{"formula": "ordered Mg₀.₇₅Zn₀.₂₅O", "sg": "No. 156", "xc": "HSE06+BSE", "lowest direct exciton binding energy [eV]": 0.661, "E_opt (first bright exciton) [eV]": 3.189, "RI at 589 nm (incl. excitons)": 1.867}